Calculated properties

At the HSEsol level, a sheet of AuPS2 (Pm) (3 layers) shows a computed energy band gap of 1.23 eV.

At the HSE06 level, the (100) surface of KCuFCl2 (I4/mcm) (3.5 Å film) shows a computed energy band gap of 0.00 eV.

At the HSE12 level, intermetallic RhCo$_{2}$Al$_{4}$ (No. 166) shows a computed energy band gap of 0.00 eV.

At the LDA level, the (100) surface of NbRhNi (Amm2) (5.8 Å film) shows a computed energy band gap of 0.00 eV.

According to HSE06, intermetallic CoAgAl$_{2}$(11-20) (No. 164) (8.5 Å film) has a computed energy band gap of 0.00 eV.

At the HSE06 level, the calcium palladium arsenide CaPdAs$_{2}$ (No. 63) shows a computed energy band gap of 0.00 eV.

According to evGW0@r²SCAN, RbKZnGe (Amm2) has a computed energy band gap of 1.13 eV.

At the PBEsol level, ordered YAs$_{0.2}$Sb$_{0.8}$(100) (No. 139) (4.3 Å film) shows a computed energy band gap of 0.44 eV.

At the PBEsol level, a (10-10) thin film of titanium bismuth phosphide Ti$_{6}$Bi$_{2}$P (about 12 Å thick (on the ordered crystal's own axes), with Ta for the outermost Ti) shows a computed energy band gap of 0.00 eV.

At the HSE06 level, a (110) thin film of intermetallic Sc$_{2}$RuSn (about 9 Å thick (on the ordered crystal's own axes), with Ni for the outermost Ru) shows a computed energy band gap of 0.00 eV.

According to LDA, the (010) face of cadmium mercury telluride Cd$_{2}$HgTe$_{3}$ (No. 44) (13.8 Å film) has a computed energy band gap of 0.77 eV.

According to HISS, intermetallic MgScZr(001) (No. 129) (13.4 Å film) has a computed energy band gap of 0.00 eV.

According to PBEsol, the calcium lanthanum silver germanide Ca$_{2}$LaAg$_{2}$Ge$_{2}$ (No. 166) has a computed energy band gap of 0.00 eV.

According to r2SCAN, the (100) surface of KAuTe2 (P4/mbm) (8.0 Å film) has a computed energy band gap of 1.17 eV.

At the r²SCAN+rVV10 level, the (110) surface of NbCoCuIn (F-43m) (8.7 Å film) shows a computed energy band gap of 0.00 eV.

At the evGW0@r²SCAN level, InGa$_{3}$TeSe$_{2}$S (No. 6) shows a computed energy band gap of 1.85 eV.

At the MN15-L level, Ga2Al2BP5 (Cm) shows a computed energy band gap of 1.49 eV.

At the HSE03 level, ScGeBiTe$_{4}$ (No. 160) shows a computed energy band gap of 1.01 eV.

According to HSEsol, CaTaNO₂ (I4/mcm) has a computed energy band gap of 2.25 eV. When CaTaNO2 (perovskite, Pnma) is measured, the optical gap is 2.4 eV (powder, from absorption onset wavelength, diffuse reflectance).

At the HSE06 level, Au4Al (I4/m) shows a computed energy band gap of 0.00 eV. When Au4Al (cubic) is measured, the band gap is 0 eV (metallic, no gap).

According to r2SCAN, SrIrZn2 (P63/mmc) has a computed energy band gap of 0.00 eV.

According to HSE06, the (11-20) face of zirconium tantalum tungsten carbide ZrTa$_{2}$WC$_{4}$ (No. 160) (7.9 Å film) has a computed energy band gap of 0.00 eV.

At the PBEsol level, the (001) surface of Ba2InO4 (I4/mmm) (19.8 Å film) shows a computed energy band gap of 0.00 eV.

According to HSE12, a (110) film of TaPt (about 9 Å thick ({11-22} on the underlying hexagonal axes)) has a computed energy band gap of 0.00 eV.